cubic Li2MgPb (Fm-3m, #225), r2SCAN-relaxed structure by r²SCAN => ballistic conductance per area (across the (001) plane) 0.369 ×10¹⁵ S/m², ballistic conductance per area (across the (110) plane) 0.392 ×10¹⁵ S/m², ballistic conductance per area (across the (111) plane) 0.399 ×10¹⁵ S/m²
antipolar orthorhombic (Pbca) Hf0.5Zr0.5O2 with N on 6.25% of the anion sites and compensating vacancies on 3.12% of the O sites, stress-free, one quasi-random Hf16Zr16O58N4 cell by HSE06 on r²SCAN+rVV10 geometries (remark: not checked against measurements) => theoretical band gap (counting any defect levels) 4.2 eV
the reaction C2H2* + O* → CHC* + OH* on Ni(111) by r²SCAN+rVV10//rev-vdW-DF2 (remark: not checked against measurements) => reaction energy (each species adsorbed separately) 0.32 eV
aqueous conversion of [MoO3(H2SiO4)]²⁻ (tetrahedral, singlet, ligand bound by 1 O, protonated at O ×2) to [MoO3(H3SiO4)(OH)]²⁻ (trigonal bipyramidal, singlet, ligand bound by 1 O, protonated at O ×3), balanced by liquid water; ligand, in any protonation state: silicate by PBE0-D3(BJ)/SMD//B3LYP-D4 with no outer waters (remark: not checked against measurements) => standard Gibbs energy change at 25 °C 12.9 kJ/mol
HF + Y(OH)2(OSi(OH)3)(H2O) → Si(OH)4 + YF(OH)2(H2O) in aqueous solution, solutes in molecular (undissociated) form, 1 M in pure water, implicit solvation only by PBE0-D3(BJ)/SMD//B3LYP-D4 (remark: checked against only a few measurements; the continuum hydrates HF too weakly) => Gibbs energy of reaction at 25 °C -44.0 kJ/mol
methylated amorphous SiO2 (a model of SiOCH), with 2.8 Si-CH3 and 1.4 OH per nm², reaction [C7H5O2]* + Ru(EtCp)2 → EtCp* + [C7H5O2]Ru(EtCp) (Ru(EtCp)2 = bis(ethylcyclopentadienyl)ruthenium) at a full inhibitor layer of benzoic acid (bound by PhCOOH + OH* → C7H5O2* + H2O; 0.7 per nm²), 1.45 nm² cell, gas at 10 Pa by transition-state theory on rev-vdW-DF2//r²SCAN+rVV10 (remark: not checked against measurements; a higher saddle may lie on the way; from a constrained structure, not a true saddle; one patch of a glass that a learned potential made; the slab may have a lower form; with estimated vibrations) => log10 of the rate constant of the reaction from the adsorbed state in s⁻¹ (250 °C) -24.5
N vacancy near the interface of Si3N4 on the polar faces of Al0.25Ga0.75N, 3.3 Å into the Al0.25Ga0.75N from interface 2 (N-face (000-1) Al0.25Ga0.75N against Si3N4), site bonded to 1 Al + 3 Ga by HSE06 (remark: one site in one model; a metastable level; this method missed its lab check) => vertical level above valence band of Al0.25Ga0.75N (charge +1 to 0) 4.06 eV, relaxation energy after the vertical transition (charge +1 to 0) 0.81 eV, vertical level above valence band of Al0.25Ga0.75N (charge 0 to +1) 2.36 eV, relaxation energy after the vertical transition (charge 0 to +1) 0.89 eV, mass-weighted displacement ΔQ between the charge states (+1/0) 2.9 amu^½ Å
wurtzite GaN (P63mc), vacancy of Ga next to interstitial H, charge 0, spin 1, about Cs symmetry, nucleus: H with 1 N at 1.03 Å, part of the defect, 2.73 Å from the atom with the most spin by HSE06 => isotropic ¹H hyperfine coupling a 0.56 MHz, axial ¹H hyperfine coupling b (A∥ = a + 2b) -1.62 MHz, net spin on the atom (in its Voronoi cell) 0.010 electrons
amorphous HfO2 with 6.7 OH per nm², reaction HCOOH → O2CH* + H* (by O-H scission), 1.19 nm² cell, gas at 10 Pa by transition-state theory on optB88-vdW//r²SCAN+rVV10 (remark: r2SCAN+rVV10 missed its lab check on sticking probabilities; one patch of a glass that a learned potential made; the saddle may be that of another motion; with estimated vibrations) => log10 of the rate constant of the reaction from the adsorbed state in s⁻¹ (250 °C) 9.3
decomposition of adsorbed RhO(hfac) to adsorbed RhO and adsorbed hfac on Rh(111), hfac: hexafluoroacetylacetonate by harmonic transition-state theory on r²SCAN+rVV10//rev-vdW-DF2 (remark: the same calculation in rev-vdW-DF2 missed its lab check on barriers; the slab's lower magnetic state isn't used) => log10 of the forward rate constant in s⁻¹ (200 °C) 5.4, log10 of the forward rate constant in s⁻¹ (300 °C) 6.7, log10 of the forward rate constant in s⁻¹ (400 °C) 7.6, log10 of the backward rate constant in s⁻¹ (300 °C, per site at unit coverages) 10.9
the Σ11 (441)/(-2-25)[1-10] asymmetric tilt grain boundary in fcc Ag by r²SCAN (remark: not checked against measurements; a lower structure may exist; the work of separation may be too high; may not be converged; may depend on the cell's size) => work of separation 1.73 J/m²
Si(111) with a single hydrogen atom chemisorbed on each first-layer silicon atom, etch step (*Si)GeH3 + H2O(g) → *SiH + GeH3(OH)(g) (H2O breaking the last Ge-Si back bond), 1.15 nm² surface cell by transition-state theory on HSE06-D3(BJ)//r²SCAN+rVV10 with a CCSD(T) cluster correction (remark: r2SCAN+rVV10 missed its lab check on barriers) => log10 of the rate of crossing the barrier in s⁻¹ (from the gas at 1 Torr, per free site, 25 °C) -31.2, log10 of the rate of crossing the barrier in s⁻¹ (from the gas at 1 Torr, per free site, 250 °C) -16.9, log10 of the rate of crossing the barrier in s⁻¹ (from the gas at 1 Torr, per free site, 600 °C) -9.2, log10 of the rate constant of crossing the barrier in s⁻¹ (from the adsorbed state, 25 °C) -24.9